DFT results

| formula | space group | system | theory | remark | result |
|---|---|---|---|---|---|
| antiperovskite Mn3SnN | Pm-3m | dilute Ir solute | DFT-r2SCAN | it replaces Sn | heat of solution at saturation 1.12 eV; change of volume -8.4 Å³ per solute atom |
| NbRhGe | F-43m | Nb vacancy, in the growth that favours it most | r2SCAN with HSE06 band edges | - | formation energy with Fermi level at valence band top (charge -3) 6.13 eV |
| CsNiCl3-type caesium cadmium bromide | - | silver-for-cadmium substitution (AgCd) | r2SCAN+rVV10 with HSE06 band edges | - | emission width at 300 K (electron capture at charge 0) 0.50 eV |
| In1 N3 Sc4 | #194 | (101̄1) surface, terminated by Sc over N (out of ScN), In, Sc, Sc, Sc, N, N, ScN, Sc, In, N and Sc and, on the other side, terminated by In over Sc, Sc, N, ScN, In, N, Sc, Sc, Sc (out of ScN), Sc, N, N, N and ScN | DFT-r2SCAN | - | mean surface energy 1.58 J/m²; mean tensile surface stress averaged over directions 2.7 N/m |
| Mg3ZnO4 | P4/mmm | (001) surface, ending in ZnO over MgO, from the bulk band edges | DFT-HSE06 | - | ionization energy 5.95 eV |
| Bi2Ti4O11 | C2/m | (010) surface, ending in Bi2Ti4O11 over Bi2Ti4O11, from the bulk band edges | DFT-r2SCAN | - | ionization energy 6.20 eV |
| Al1 Fe4 Sc1 | #216 | (110) surface, terminated by a half-occupied layer of Fe over ScFe₂Al | DFT-r2SCAN | - | tensile surface stress averaged over directions 1.3 N/m |
| Cu2 Mn1 S8 Ti3 | #166 | (0001) surface, terminated by a half-occupied layer of Mn over Cu | DFT-r2SCAN | - | moment within spheres of topmost atoms (Mn) 3.98 μB |
| CaTiTeO6 | P312 | (11-22) surface, ending in O over 2 O, from the bulk band edges | DFT-HSE06 | - | electron affinity 4.36 eV |
| Y2Au5F21 | P2/c | (10-2) surface, ending in F over F and F | DFT-r2SCAN | - | outer atoms move out from slab middle (F) -0.16 Å |
| Heusler Pd₂TiSn | #225 | neutral titanium vacancy (VTi), Ti-rich | DFT-r2SCAN | Another defect let the crystal relax to a form that is 5 meV per atom lower, so the crystal may be unstable, though in a metal so small a gain may come from the sampling of k-points | unrelaxed formation energy 1.47 eV; change of net moment 0.0 μB |
| Ga1 Pt2 Sb1 Zr2 | #122 | selenium-for-antimony substitution (SeSb) | r2SCAN with HSE06 band edges | - | unpaired electrons (charge +1) 0.00; unpaired electrons (charge 0) 1 |
| VPS4 | C2/m | (11-1) surface, ending in S over S, P and V, from the bulk band edges | r2SCAN+rVV10 | - | electron affinity 5.41 eV |
| Ce2 Sb1 | #139 | (103) surface, terminated by Ce over Sb | r2SCAN+rVV10 | - | work function 3.28 eV |
| lanthanum metaphosphate (LaP₃O₉) | #20 | (110) surface, terminated by LaO over 2 O, from the bulk band edges | DFT-HSE06 | - | electron affinity 0.21 eV |
| SrSc2O4 | Cmcm | (130) surface, ending in SrO over 2 O, from the bulk band edges | DFT-HSE06 | - | electron affinity 1.00 eV |